Simulation summary

formula & system & theory & defect bond length d_H-B from a single-k-point calculation in the 64-site supercell [Å] & defect bond length d_Si-H from a single-k-point calculation in the 64-site supercell [Å] \\
\hline
zinc-blende boron monoarsenide & Si atom occupying an As lattice site paired with H at an interstitial site (Si_As–Hᵢ), charge 0, Cs symmetry & RPBE at r²SCAN's lattice & 1.220 & 1.596 \\